Computed values

Ti<sub>3</sub>V<sub>2</sub>P<sub>3</sub> (No. 193) / DFT (r2SCAN) / number of electrons in occupied 3d states per Ti atom: 3.1 / centroid of the occupied Ti 3d PDOS (E<sub>F</sub> = 0): -2.29 eV / number of electrons in occupied 3d states per V atom: 4.1 / centroid of the occupied V 3d PDOS (E<sub>F</sub> = 0): -2.36 eV / number of electrons in occupied 3p states per P atom: 3.8 / centroid of the occupied P 3p PDOS (E<sub>F</sub> = 0): -4.94 eV
Ca<sub>2</sub>Ni<sub>3</sub>RhGa<sub>4</sub> (No. 115) / DFT (r2SCAN) / number of electrons in occupied 4p states per Ga atom: 2.5 / centroid of the occupied Ga 4p PDOS (E<sub>F</sub> = 0): -2.90 eV